AM05 predicts that CdLa2MnO6 in R-3 has a maximum local spin moment of 2.682 μB.

LDA predicts that Sn6Te5Se in C2/m has a formation enthalpy of -0.26 eV/atom.

SCAN gives WGeO4 in P4/mmm a theoretical bandgap energy of 0.00 eV.

PBEsol predicts that TaV2C2 in P6_3/mmc has a density ρ of 8.976 g/cm³, an average nearest-neighbor distance ⟨dNN⟩ of 2.053 Å, a cell length a of 3.047 Å, a unit-cell edge length c of 14.12 Å and a mean distance between the vanadium site and the 3 closest atoms of 2.010 Å.

DD-RSH-CAM gives XeC2O4F2 in C2/m (at 6 GPa) a theoretical Eg (direct) of 7.067 eV.

r²SCAN+SOC predicts that Sr2PtAuZn12 in I4/mmm has an atomic volume of 19.1 A^3/atom.

BLYP predicts that CdSc2CSn in P4/mmm has a density of electronic states g(E) within roughly 0.2 eV on either side of the Fermi level of 0.301 states/eV per atom, a Voigt–Reuss–Hill shear modulus of 51.08 GPa, a Hill-averaged Young's modulus of 127.0 GPa, a single-crystal elastic constant C11 of 169.6 GPa, a single-crystal elastic constant C12 of 42.35 GPa and a single-crystal elastic constant C13 of 47.02 GPa.

PET-OMAD-S (machine-learned potential) predicts that Mo2ZnC in R3m has a minimum optical phonon frequency ω_min at the Γ point (imaginary modes negative) of 107.4 cm⁻¹.